Computed values

Within r2SCAN-D4/SMD//B3LYP-D4, the aqueous cleavage of the Si-N bond of Si(NH2)2F-NHSiH3 (a cluster model of silicon nitride) by H3PO4 (no further explicit waters, etchant at 1 mol/L, associative path) (remark: this method missed its lab check) is found to have a reactant-complex free energy at 25 °C, referenced to the free reactants of -13.2 kJ/mol, a G(TS1) − G(separated reactants) for Si–O formation at 25 °C of -4.4 kJ/mol, a G(first intermediate, adduct) − G(separated reactants) at 25 °C of -52.3 kJ/mol, a free energy of the hydrogen-transfer transition state TS2 with respect to the isolated reactants at 25 °C of -42.8 kJ/mol, a Gibbs free energy change from the separated reactants to the second intermediate, an adduct, at 25 °C of -58.0 kJ/mol and a Gibbs free energy change from the isolated reactants to transition state 3 (silicon–nitrogen bond scission) at 25 °C of -24.8 kJ/mol.
the reaction of the NH2O⁻ anion with Si(OH)3–OSiH3 (model compound for SiO2) that cleaves the Si–O linkage in water (3 extra explicit H2O, [etchant] = 1 M, associative pathway) was studied in DLPNO-CCSD(T)/CBS//B3LYP-D4 plus ωB97M-V/SMD solvation (remark: this method missed its lab check), where its reactant-complex free energy at 25 °C, referenced to the free reactants equals -30.3 kJ/mol, its G(TS1) − G(separated reactants) for Si–O formation at 25 °C equals 11.9 kJ/mol, its ΔGIM relative to the sum of the isolated reactants (adduct intermediate, T = 25 °C) equals -3.1 kJ/mol, its Gibbs free energy change ΔG on going from the separated reactants to the second TS (Si–O scission) at 25 °C equals 29.5 kJ/mol and its ΔG of the product complex vs. separated reactants (25 °C) equals -8.0 kJ/mol.
the aqueous cleavage of the In-P bond of In(OH)2(H2O)-PH2 (a cluster model of InP) by HBr (3 further explicit waters, etchant at 1 mol/L, its parts already together, a path on which the metal first binds the new group) was studied in r2SCAN-D4/SMD//B3LYP-D4 (remark: this method missed its lab check; includes the metal's uptake of water; the metal may hold too few waters), where its reactant-complex free energy at 25 °C, referenced to the free reactants equals -54.8 kJ/mol, its G(TS1) − G(separated reactants) for In–Br formation at 25 °C equals -35.8 kJ/mol, its Gibbs energy with respect to the infinitely separated reactants of the intermediate with the bond intact and a new group other than water coordinated to the metal at 25 °C equals -64.4 kJ/mol, its Gibbs energy of the second transition state relative to the separated reactants (In-O forms, In-P breaks and H transfer, 25 °C) equals 53.2 kJ/mol and its ΔG of the product complex vs. separated reactants (25 °C) equals -36.2 kJ/mol.
Si–O bond cleavage in Si(OH)3-OGe(OH)3 (a cluster model of SiGe oxide) by aqueous OH⁻ (3 extra explicit H2O, [etchant] = 1 M, associative pathway) was studied in LC-ωPBE-D3(BJ)/SMD//B3LYP-D4 (remark: this method missed its lab check), where its reactant-complex free energy at 25 °C, referenced to the free reactants equals -19.4 kJ/mol, its ΔG at 25 °C from the separated reactants to the first transition state (Si–O bond formation with hydrogen transfer) equals 27.9 kJ/mol, its ΔGIM relative to the sum of the isolated reactants (adduct intermediate, T = 25 °C) equals 0.2 kJ/mol, its Gibbs free energy change ΔG on going from the separated reactants to the second TS (Si–O scission) at 25 °C equals 24.1 kJ/mol and its ΔG of the product complex vs. separated reactants (25 °C) equals -13.3 kJ/mol.
the aqueous cleavage of the Si-O bond of Si(OSiH3)3-OH (a cluster model of SiO2) by H2F3⁻ (3 further explicit waters, etchant at 1 mol/L, associative path) was studied in LC-ωPBE-D3(BJ)/SMD//B3LYP-D4 (remark: this method missed its lab check), where its reactant-complex free energy at 25 °C, referenced to the free reactants equals 29.6 kJ/mol, its ΔG at 25 °C from the separated reactants to the first transition state (Si–F bond formation with hydrogen transfer) equals 58.4 kJ/mol, its ΔGIM relative to the sum of the isolated reactants (adduct intermediate, T = 25 °C) equals 36.3 kJ/mol, its Gibbs free energy change ΔG on going from the separated reactants to the second TS (Si–O scission) at 25 °C equals 49.7 kJ/mol and its ΔG of the product complex vs. separated reactants (25 °C) equals 11.4 kJ/mol.
Within r2SCAN-D4/SMD//B3LYP-D4, the aqueous cleavage of the B-O bond of BF2-OSi(OH)3 (a cluster model of borosilicate glass) by acid hydrolysis with H3O⁺ (3 further explicit waters, etchant at 1 mol/L, associative path) (remark: this method missed its lab check; probably too high, as the hydronium must stay beside the bond) is found to have a reactant-complex free energy at 25 °C, referenced to the free reactants of 25.7 kJ/mol, a ΔG at 25 °C from the separated reactants to the first transition state (B–O bond formation with hydrogen transfer) of 23.7 kJ/mol, a G(first intermediate, adduct) − G(separated reactants) at 25 °C of -0.4 kJ/mol, a Gibbs free energy change from the separated reactants to the second intermediate, an adduct, at 25 °C of 6.0 kJ/mol and a ΔG of the product complex vs. separated reactants (25 °C) of 7.2 kJ/mol.
Within LC-ωPBE-D3(BJ)/SMD//B3LYP-D4, the aqueous cleavage of the Ti-N bond of Ti(NH2)3-NHTi(NH2)3 (a cluster model of a nitrogen-rich nitride of Ti) by HF2⁻ (3 further explicit waters, etchant at 1 mol/L, a path on which the metal first binds the new group) (remark: this method missed its lab check; includes the metal's uptake of water; the metal may hold too few waters; forms with a further bridge, which can be much lower, were left out) is found to have a reactant-complex free energy at 25 °C, referenced to the free reactants of -372.9 kJ/mol, a G(TS1) − G(separated reactants) for Ti–F formation at 25 °C of -352.3 kJ/mol, a Gibbs energy with respect to the infinitely separated reactants of the intermediate with the bond intact and a new group other than water coordinated to the metal at 25 °C of -391.0 kJ/mol, a Gibbs free energy change ΔG on going from the separated reactants to the second TS (Ti–N scission) at 25 °C of -354.0 kJ/mol and a ΔG of the product complex vs. separated reactants (25 °C) of -416.1 kJ/mol.
Within PBE0-D3(BJ)/SMD//B3LYP-D4, the aqueous cleavage of the Si-O bond of Si(OSiH3)2(CH3)-OSiH3 (a cluster model of a low-k organosilicate) by water (helped by F⁻) (3 further explicit waters, etchant at 1 mol/L, associative path) (remark: this method missed its lab check) is found to have a reactant-complex free energy at 25 °C, referenced to the free reactants of 31.2 kJ/mol, a G(TS1) − G(separated reactants) for Si–O formation at 25 °C of 76.2 kJ/mol, a ΔGIM relative to the sum of the isolated reactants (adduct intermediate, T = 25 °C) of 70.7 kJ/mol, a free-energy change from the separated reactants to the second transition state (Si–O bond scission accompanied by hydrogen transfer) at 25 °C of 108.4 kJ/mol and a ΔG of the product complex vs. separated reactants (25 °C) of 21.8 kJ/mol.
Within r2SCAN-D4/SMD//B3LYP-D4, the aqueous cleavage of the Si-N bond of Si(OH)3-NHSiH3 (a cluster model of silicon nitride) by F⁻ (3 further explicit waters, etchant at 1 mol/L, associative path) (remark: this method missed its lab check) is found to have a reactant-complex free energy at 25 °C, referenced to the free reactants of 3.3 kJ/mol, a G(TS1) − G(separated reactants) for Si–F formation at 25 °C of 36.4 kJ/mol, a G(first intermediate, adduct) − G(separated reactants) at 25 °C of 24.1 kJ/mol, a free energy of the hydrogen-transfer transition state TS2 with respect to the isolated reactants at 25 °C of 48.3 kJ/mol, a Gibbs free energy change from the separated reactants to the second intermediate, an adduct, at 25 °C of 46.4 kJ/mol and a Gibbs energy ΔG at 25 °C of the third intermediate (an adduct) referenced to infinitely separated reactants of 33.2 kJ/mol.
Within r2SCAN-D4/SMD//B3LYP-D4, OH⁻ attack on SiH3-Br in water leading to Si–Br cleavage (direct reaction in 1 M etchant without forming an adduct, 3 extra explicit solvent waters) (remark: this method missed its lab check) is found to have a reactant-complex free energy at 25 °C, referenced to the free reactants of 29.1 kJ/mol and a ΔG of the product complex vs. separated reactants (25 °C) of -105.9 kJ/mol.
Within LC-ωPBE-D3(BJ)/SMD//B3LYP-D4, the aqueous cleavage of the Si-O bond of Si(OH)2-O in the ring Si(OH)2O(SiH2O)3 (a cluster model of SiO2) by HF with H3O⁺ (3 more waters included explicitly, 1 mol dm⁻³ etchant with its components already associated, proceeds associatively) (remark: this method missed its lab check) is found to have a reactant-complex free energy at 25 °C, referenced to the free reactants of 24.8 kJ/mol, a G_rel of the 1st TS (Si–F formation with 3-fold H transfer, 25 °C, separated reactants as reference) of 64.7 kJ/mol, a ΔGIM relative to the sum of the isolated reactants (adduct intermediate, T = 25 °C) of 31.4 kJ/mol, a Gibbs free energy of TS2 (Si–O bond cleavage with 2 H transfers) relative to the separated reactants at 25 °C of 54.4 kJ/mol and a ΔG of the product complex vs. separated reactants (25 °C) of 21.8 kJ/mol.
the aqueous-phase reaction of the OH⁻ anion with the cyclic silicon nitride cluster Si(OH)2NH(SiH2NH)2 that breaks the Si–N bond of Si(OH)2-NH (3 extra explicit H2O, [etchant] = 1 M, associative pathway) was studied in PBE0-D3(BJ)/SMD//B3LYP-D4 (remark: this method missed its lab check), where its reactant-complex free energy at 25 °C, referenced to the free reactants equals -2.2 kJ/mol, its G(TS1) − G(separated reactants) for Si–O formation at 25 °C equals 50.9 kJ/mol, its ΔGIM relative to the sum of the isolated reactants (adduct intermediate, T = 25 °C) equals 37.5 kJ/mol, its Gibbs free energy of TS2 (Si–N bond cleavage with 2 H transfers) relative to the separated reactants at 25 °C equals 51.8 kJ/mol and its ΔG of the product complex vs. separated reactants (25 °C) equals -46.1 kJ/mol.